With r2SCAN+rVV10 with HSE06 band edges, we obtain for I4/mcm SrS2(100) on P63mc AlN(10-10) a band offset VBM(SrS₂) − VBM(AlN) of 1.58 eV and a band offset CBM(SrS₂) − CBM(AlN) of -1.69 eV.